First-principles data

Calculations on a (11-20)-oriented surface of ordered W0.5Mo0.5N (space group P3m1, No. 156) (film thickness 5.8 Å) with PBEsol yield a surface energy of 1.58 J/m². With PET-OMat-S (machine-learned potential), we obtain for a (11-20)-oriented surface of O3-NaCoO2 (space group R-3m, No. 166) (film thickness 7.2 Å) a surface energy of 1.09 J/m².